Computed values

Formula  Symmetry  System  Functional  Result
CuPt-ordered In2PAs  R3m, No. 160  +1% biaxial strain parallel to (0001)  GFN1-xTB (tight binding)  min. optical phonon freq. at Γ (imag. as negative) 30.16 cm-1
InGa3TeSe3  P3m1  +1.5% biaxial strain in the (0001) plane  PBE+D3(BJ)  min. optical phonon freq. at Γ (imag. as negative) 18.70 cm-1
Sc2AlBi3  P-6m2, No. 187  -  SevenNet-l3i5 (machine-learned potential)  min. optical phonon freq. at Γ (imag. as negative) 39.24 cm-1
cuprite (dicopper oxide)  -  -  PET-OMat-S (machine-learned potential)  min. optical phonon freq. at Γ (imag. as negative) 43.23 cm-1
CaPd5  P6/mmm, No. 191  -1.6% biaxial strain parallel to (0001)  SevenNet-0 (machine-learned potential)  min. optical phonon freq. at Γ (imag. as negative) -30.40 cm-1
dimagnesium carbide (Mg2C)  Fm-3m, No. 225  uniaxially strained by -3.6% along [001]  DFT (PBEsol)  min. optical phonon freq. at Γ (imag. as negative) 371.2 cm-1; average high-frequency dielectric constant 8.535; n_∞ (orientational average) 2.921
ScLaSi2O7  C2, No. 5  -  MACE-MPA-0 (machine-learned potential)  min. optical phonon freq. at Γ (imag. as negative) 79.09 cm-1
HgZnSeTe  R3m, No. 160  -3% strain along [0001], no Poisson relaxation  Stillinger-Weber (force field)  min. optical phonon freq. at Γ (imag. as negative) 56.77 cm-1
ScGaN2  R-3m, No. 166  at the lattice parameters of ScInN2  DFT (PBE)  min. optical phonon freq. at Γ (imag. as negative) -241.1 cm-1
In2GaAlSe6  R3, No. 146  -  MACE-MPA-0 (machine-learned potential)  min. optical phonon freq. at Γ (imag. as negative) 38.90 cm-1
RuIrNi  I4mm, No. 107  -  PET-OMat-S (machine-learned potential)  min. optical phonon freq. at Γ (imag. as negative) 152.8 cm-1
D03 triiron silicide  -  -  SevenNet-0 (machine-learned potential)  min. optical phonon freq. at Γ (imag. as negative) 179.7 cm-1
Nb2ZrTiO8  P-42m, No. 111  -  SevenNet-l3i5+D3(BJ) (machine-learned potential)  min. optical phonon freq. at Γ (imag. as negative) 76.95 cm-1
Na3CuCl4  P-43m, No. 215  -  DFT (PBE)  min. optical phonon freq. at Γ (imag. as negative) 57.15 cm-1; average high-frequency dielectric constant 2.525
silver monoxide (AgO)  P42/mmc, No. 131  +1.6% biaxial strain parallel to (001)  DFT (PBE)  min. optical phonon freq. at Γ (imag. as negative) 113.5 cm-1
TiTa3O8  P2/m, No. 10  -  MACE-MPA-0 (machine-learned potential)  min. optical phonon freq. at Γ (imag. as negative) 60.40 cm-1